| compound | symmetry | case | functional | outward relaxation of surface C atoms relative to the slab center [Å] |
|---|---|---|---|---|
| Y5Ge3C | P63/mcm | (10-12) surface, ending in half a plane of C over Ge | DFT (r2SCAN) | -1.66 |